Calculated properties

1. MgCdZn2S4 (P3m1): PET-OMat-S (machine-learned potential) C44 18.94 GPa, polycrystalline Poisson's ratio ν (Hill average) 0.330, aggregate compressional wave velocity V$_{P}$ 4.953 km/s, polycrystalline transverse sound velocity 2.493 km/s, elastic-constant Debye temperature T$_{D}$ 295.4 K